Calculated properties

Bi₄CsGeTi₃ (P6/mmm) by DFT (r2SCAN) => bulk elastic modulus 28 GPa